DFT results

formula & symmetry & system & method & remark & result \\
\hline
rhombohedral silver indium telluride (11-20) & R3m & 6.9 Å thick & GGA-PBEsol & - & IP 5.0 eV \\
rhombohedral Si2CGe & R3m & neutral C(Si) center (next to 1 C), 28-atom supercell, referenced to the pure elements & DFT-LDA & doubtful: it includes the strain energy of another functional's geometry & formation enthalpy 0.3 eV \\